Calculated properties

We ran rev-vdW-DF2//r²SCAN+rVV10 on the reaction [C5H4N]* + Ru(PhEt)(Et-chd) → [C5H4N]Ru(PhEt)* + Et-chd (Ru(PhEt)(Et-chd) = (1-ethyl-1,4-cyclohexadiene)(ethylbenzene)ruthenium) at a full inhibitor layer of pyridine (bound by pyridine → C5H4N* + ½ H2; 4.7 per nm²) on bare copper(111) (1.48 nm² supercell) (remark: not checked against measurements; a surface atom is drawn up, over an unknown barrier; from a constrained structure, not a true saddle) and found that its E_TS relative to the separated reactants is 2.98 eV and its ΔE‡ (from the adsorbed state) is 3.58 eV.

When the reaction Hf(NMe2)4 → HfC8H24N4(H)* (in which the surface's O-H bond parts, with what it took from the surface in brackets; Hf(NMe2)4 = tetrakis(dimethylamido)hafnium) at a full inhibitor layer of imidazole (bound by imidazole + OH* → C3H3N2* + H2O; 3.3 per nm²), less one molecule per cell, on amorphous HfO2 with 6.7×10¹⁴ OH/cm² (1.19 nm² supercell) is calculated with ωB97M-V//r²SCAN+rVV10 (remark: not checked against measurements; from a constrained structure, not a true saddle; one patch of a glass that a learned potential made), the E_TS relative to the separated reactants is -1.60 eV.

When the reaction [C8H17O3P]H* + RuO4 → [C8H17O3P]ORuO2(OH)* at a full inhibitor layer of octylphosphonic acid (bound by OctPO3H2 → PC8H18O3* + ½ H2; 5.7 per nm²) on bare ruthenium(0001) (1.57 nm² supercell) is calculated with r²SCAN+rVV10 (remark: not checked against measurements), the E_TS relative to the separated reactants is 0.43 eV, the ΔE‡ (from the adsorbed state) is 1.38 eV and the adsorbed-product state energy with respect to the isolated reactants is -1.50 eV.

When the reaction C11H26NSi* + H2O → C11H27NOSi + H* at a full inhibitor layer of (dimethylamino)dimethyl(octyl)silane (bound by SiMe2(nOct)(NMe2) → SiC11H26N* + CH3*; 1.3 per nm²) on bare tungsten(110) (1.48 nm² supercell) is calculated with r²SCAN+rVV10 (remark: this method missed its lab check on layers' densities and losses; crowded by its periodic images; the reference surface relaxed to a lower form), the E_TS relative to the separated reactants is 1.06 eV.

When the reaction [C3H4F3S]* + Ru(tmm)(CO)3 → [C3H4F3S]Ru(tmm)(CO)2* + CO (Ru(tmm)(CO)3 = tricarbonyl(trimethylenemethane)ruthenium) at a full inhibitor layer of CF3C2H4SH (bound by CF3C2H4SH → C3H4SF3* + ½ H2; 5.6 per nm²) on bare TiN(100) (1.78 nm² cell) is calculated with r²SCAN+rVV10 (remark: not checked against measurements; from a constrained structure, not a true saddle), the E_TS relative to the separated reactants is 7.73 eV and the ΔE‡ (from the adsorbed state) is 8.03 eV.

We ran HSE06-D3(BJ)//r²SCAN+rVV10 on the reaction O-H* + Ru(tmm)(CO)3 → O-Ru(CO)3(tmm·H)* (Ru(tmm)(CO)3 = tricarbonyl(trimethylenemethane)ruthenium) at a full inhibitor layer of phenol (bound by phenol + OH* → C6H5O* + H2O; 4.1 per nm²), less one molecule per cell, on amorphous SiO2 with 4.1×10¹⁴ OH/cm² (1.45 nm² supercell) (remark: not checked against measurements; from a constrained structure, not a true saddle; one patch of a glass that a learned potential made; the slab has a lower form) and found that its E_TS relative to the separated reactants is 1.46 eV, its ΔE‡ (from the adsorbed state) is 2.13 eV and its E_TS(inhibited) − E_TS(uninhibited), each at its best site is 1.34 eV.